Simulation summary

| compound | space group | method | calculated lowest direct bandgap [eV] |
|---|---|---|---|
| CuMgMn3O8 | C2/m | HSE06 hybrid DFT | 3.36 |